Simulation summary

We ran RPBE//rev-vdW-DF2 on the reaction SiI* + H* → HI* + Si* on Si-terminated TaSi2(10-12) (remark: the saddle is mainly another motion than the bond's breaking) and found that its transition-state energy relative to the separately adsorbed reactants is 1.73 eV.